TaCoSi (No. 131)
functional: TASK
589 nm reflectivity: 48.79 %
real refractive index (589 nm): 4.440
extinction coefficient k at 589 nm: 2.256
real refractive index (193 nm): 1.937
extinction coefficient k at 193 nm: 2.461